First-principles data

Task: estimate the HSE result for Ag2ZnSiSe4 (I-4).
Answer: computed least direct gap 1.97 eV, computed band gap with spin-orbit coupling 1.92 eV, density 5.32 g/cm³ and energy above competing phases -4 meV/atom

Task: estimate the HSE result for Ba$_{5}$P$_{2}$O$_{2}$ (Ima2).
Answer: computed least direct gap 1.91 eV and computed band gap with spin-orbit coupling 1.84 eV

Task: estimate the r²SCAN result for MgP$_{2}$ (P2$_{1}$/c).
Answer: computed least direct gap 1.04 eV

Task: estimate the r²SCAN result for Nd$_{3}$SbO$_{7}$ (Cmcm) (remark: 4f levels left out).
Answer: computed least direct gap 3.76 eV

Task: estimate the HSE result for Ag$_{2}$PdF$_{5}$ (C2/c).
Answer: computed least direct gap 2.75 eV

Q: What does HSE give for PrO(NO$_{3}$) (Aem2) (remark: 4f levels left out)?
A: The computed least direct gap is 4.86 eV.

Task: estimate the HSE result for ZnZrN$_{2}$ (Pna2$_{1}$).
Answer: computed least direct gap 4.04 eV

Q: What does HSE give for EuIr$_{4}$In$_{2}$Ge$_{4}$ (I-42m)?
A: The computed least direct gap is 0.81 eV.